HfZrO4 [Pc], lanthanum-lanthanum pair (La_Hf–La_Zr), alloy with ordered site occupancy
functional: HSE06 hybrid DFT
transition level above valence band (0/-2): 1.16 eV
transition level below conduction band (0/-2): 4.42 eV

Sr6TiO8 [Fm-3m], oxygen-site vacancy (V_O), 24e site (0.2, 0, 0)
functional: DD-RSH-CAM
remark: further charges may be stable
transition level above valence band (+2/+1): 3.89 eV
transition level below conduction band (+2/+1): 2.35 eV
transition level above valence band (+1/0): 5.09 eV
transition level below conduction band (+1/0): 1.15 eV